amorphous InGaO_x (In/Ga = 1/2), O atom (bonded to 3 In and 1 Ga; 3.74 Å from the defect) at interstitial H (charge +1; as a hydroxyl; nearest metals Ga at 2.3 Å, In at 2.7 Å, Ga at 3.1 Å, In at 3.3 Å and Ga at 3.3 Å) by DFT (r2SCAN) (remark: such values missed their lab check; a learned potential made the glass) → C_Q(¹⁷O) 1.95 MHz, quadrupolar asymmetry 0.11
amorphous InGaZnO<sub>4</sub> quenched at 3 K/ps, O atom (bonded to 1 In and 3 Zn; 3.63 Å from the defect) at an O vacancy (charge +2; the missing O was bonded to 1 Ga and 2 Zn; nearest metals Zn at 2.2 Å, Ga at 2.7 Å, Zn at 2.8 Å, Zn at 3.0 Å and Ga at 3.5 Å) by LAK on r²SCAN geometries (remark: such values missed their lab check; a learned potential made the glass; includes a lasting rearrangement of the glass) → C_Q(¹⁷O) 2.22 MHz